1. iridium oxide (IrO₂) (P4₂/mnm, No. 136), Au solute, chemical-potential range limited by precipitation of the pure elements or by vacancies forming spontaneously, without other compounds as competing phases: optB86b-vdW on r²SCAN geometries (remark: the same calculation in r2SCAN missed its lab check; this route is in doubt) equilibrium activation energy of diffusion by Ir vacancies, from its most stable site (Ir-rich) 7.24 eV, equilibrium activation energy of diffusion by Ir vacancies, from its most stable site (O-rich) 4.40 eV